First-principles data

monoclinic LaScTaNbO₈ (Cm, no. 8), 1/1 superlattice by PBEsol (remark: doubtful) => me* 1.56 m_e
tetragonal MgZnCd₂Te₄ (P-4m2, no. 115), 1/1 superlattice by GLLB-SC => me* 0.13 m_e
tetragonal BaCdBiF (P4/nmm, no. 129) by PBE (remark: doubtful: the gap is so narrow that the bands may be inverted) => me* 0.17 m_e
W2SSe3 (P3m1) by RPBE => me* 0.48 m_e
trigonal W₂S₃Se (P3m1, no. 156) by LDA => me* 0.48 m_e
tetragonal Zn₄S₂TeSe (P-4m2, no. 115), 1/1 superlattice by PBEsol => me* 0.13 m_e
orthorhombic PbBrCl (Cmmm, no. 65), 1/1 superlattice by GLLB-SC => me* 0.39 m_e
monoclinic GaSbSe₃ (Cc, no. 9) by RPBE => me* 0.57 m_e